When the Sr3As2(010) surface in No. 71 (8.9 Å film) is calculated with DFT (PBEsol), the ionization potential is 3.1 eV.

We ran SevenNet-0 (machine-learned potential) on ZnGaSnSb3 in No. 44 and found that its bulk modulus is 41 GPa.